Calculated properties

| compound | space group | theory | vibrational free energy (50 K) [meV/atom] | vibrational free energy (100 K) [meV/atom] | vibrational free energy (200 K) [meV/atom] | vibrational free energy (298 K) [meV/atom] | vibrational free energy (600 K) [meV/atom] | vibrational free energy (1000 K) [meV/atom] |
|---|---|---|---|---|---|---|---|---|
| Heusler Rh2CuSn | Fm-3m | r2SCAN | 29 | 25 | 6 | -24 | -159 | -399 |
| orthorhombic Y2S3 | Pnma | r2SCAN | 37 | 34 | 20 | -6 | -125 | -342 |
| tetragonal SrCo2Ge2 | I4/mmm | r2SCAN | 31 | 28 | 10 | -19 | -151 | -385 |
| tetragonal AgFeS2 | I-42d | r2SCAN | 34 | 29 | 8 | -23 | -160 | -401 |